a 4-atom In cluster on bare cubic TaN(100), distorted, lowest heaped or upright form by PBEsol (remark: the heaped form may be barely stable, or a saddle; a soft, vacancy-free slab, unlike the real crystal) → shortest In-In distance within the cluster 2.81 Å, shortest distance to a surface N atom 2.44 Å, net Bader charge on the cluster 0.14 e, net Hirshfeld spin moment on the cluster 0.0 μB, adhesion energy against the free cluster frozen in this shape (positive if bound) 5.09 eV
a 4-atom In cluster on Pt(111), lowest heaped or upright form by r2SCAN+rVV10 (remark: the program warned about an electronic state) → shortest In-In distance within the cluster 3.04 Å, shortest distance to a surface Pt atom 2.59 Å, net Bader charge on the cluster 1.81 e, net Hirshfeld spin moment on the cluster 0.0 μB, adhesion energy against the free cluster frozen in this shape (positive if bound) 10.15 eV
3-atom indium cluster adsorbed on the hydrogen-passivated 4H-SiC(0001) surface (one H per outermost Si), most stable isomer not lying flat on the surface by r2SCAN+rVV10 → shortest In-In distance within the cluster 2.90 Å, shortest distance to a surface H atom 2.80 Å, net Bader charge on the cluster 0.08 e, net Hirshfeld spin moment on the cluster 2.8 μB, adhesion energy against the free cluster frozen in this shape (positive if bound) 0.38 eV
In_6 on clean Ge(100)-p(2×2) with buckled dimers, lowest-energy structure lying parallel to the surface by r2SCAN+rVV10 (remark: the flat form isn't level) → shortest In-In distance within the cluster 2.94 Å, shortest distance to a surface Ge atom 2.73 Å, net Bader charge on the cluster 1.58 e, net Hirshfeld spin moment on the cluster 0.0 μB, adhesion energy against the free cluster frozen in this shape (positive if bound) 10.03 eV